At the LDA level, RhCo (space group P6̄m2) shows a calculated energy band gap of 0.00 eV.